Simulation summary

Compound; Space group; Case; Functional; Remark; Result
Ga2Te2Se; Cc; -; PBEsol; -; direction-averaged hole mass mh (harmonic mean) 0.316 m₀
Sn3MgGe2Si2N8; P1; -; PBE; -; direction-averaged hole mass mh (harmonic mean) 0.810 m₀
SnPS3; R-3; -; LDA; doubtful: differences from other cells or methods may come from unequal k-meshes, smearings or other settings; direction-averaged hole mass mh (harmonic mean) 0.641 m₀
CdLi2Cl4; Fd-3m; -; PBEsol; -; "direction-averaged hole mass mh (harmonic mean) 1.353 m₀; shear modulus (VRH average) 10.68 GPa; E_Hill 29.05 GPa; c11 41.15 GPa; c12 31.15 GPa; c44 17.66 GPa"
Sn2Zn4SiGeN8; P1; -; LDA; -; direction-averaged hole mass mh (harmonic mean) 0.525 m₀
SnSi2C3; Cmc21; -; PBEsol; -; "direction-averaged hole mass mh (harmonic mean) 0.629 m₀; shear modulus (VRH average) 144.3 GPa; E_Hill 346.1 GPa; largest normal-mode wavenumber at the simulation cell's Brillouin-zone center 823.7 cm^-1; mixing enthalpy with respect to P63mc SiC and P63mc SnC 16.79 meV atom⁻¹"
NaH4PO5; P21/m; -; PBEsol; doubtful; direction-averaged hole mass mh (harmonic mean) 7.731 m₀
Sn3MgO4; I4mm; -; vdW-DF-C09; doubtful; direction-averaged hole mass mh (harmonic mean) 2.263 m₀
PbPTe3; R-3; -; r²SCAN+rVV10; -; direction-averaged hole mass mh (harmonic mean) 0.415 m₀
HgCd2Mg2Te5; C2; -; r2SCAN; -; direction-averaged hole mass mh (harmonic mean) 0.292 m₀
Al2AsSb; P3m1; -; PBEsol; doubtful: the gap is so narrow that the bands may be inverted; direction-averaged hole mass mh (harmonic mean) 0.222 m₀
SnGeSc2Te5; Cm; -; PBE; -; "direction-averaged hole mass mh (harmonic mean) 0.213 m₀; largest normal-mode wavenumber at the simulation cell's Brillouin-zone center 208.8 cm^-1"
ordered ZnTe0.25Se0.75; P-43m; -; LDA; -; direction-averaged hole mass mh (harmonic mean) 0.184 m₀
InScO3; R-3; -; PBEsol; -; direction-averaged hole mass mh (harmonic mean) 1.849 m₀
BP; P63/mmc; freestanding sheet, 3-layer-thick film; rVV10; -; direction-averaged hole mass mh (harmonic mean) 0.182 m₀
Cd4Se2STe; Pmm2; -; GLLB-SC; -; direction-averaged hole mass mh (harmonic mean) 0.259 m₀
LiNaCO3; C2/m; -; r2SCAN; doubtful; direction-averaged hole mass mh (harmonic mean) 2.456 m₀
Al4GaInAs4Sb2; Cm; -; PBEsol; -; "direction-averaged hole mass mh (harmonic mean) 0.322 m₀; mixing enthalpy with respect to Imm2 GaAl2As2Sb and Imm2 InAl2As2Sb 3.684 meV atom⁻¹"
ScYN2; P4/nmm; -; r2SCAN; -; direction-averaged hole mass mh (harmonic mean) 0.371 m₀
Sc2In4O9; Cm; -; PBEsol; -; "direction-averaged hole mass mh (harmonic mean) 1.222 m₀; mixing enthalpy with respect to C2/m In2O3 and C2/m Sc2O3 17.01 meV atom⁻¹"
AgAlTe2; Fdd2; -; r2SCAN; -; direction-averaged hole mass mh (harmonic mean) 0.311 m₀
In3Al5P6As2; C2; -; PBE; -; "direction-averaged hole mass mh (harmonic mean) 0.248 m₀; shear modulus (VRH average) 38.51 GPa; E_Hill 97.59 GPa; largest normal-mode wavenumber at the simulation cell's Brillouin-zone center 422.9 cm^-1; mixing enthalpy with respect to I212121 In4P3As and I212121 Al4P3As 14.87 meV atom⁻¹"
Cs2PbGeIBr5; I4mm; -; PBE; -; direction-averaged hole mass mh (harmonic mean) 0.086 m₀
SiGe3O8; C2; -; revPBE; -; direction-averaged hole mass mh (harmonic mean) 2.721 m₀